Ga3BP4 in Pmm2
functional: DFT-PBEsol
remark: without LO-TO splitting
ω_max(Γ): 657 1/cm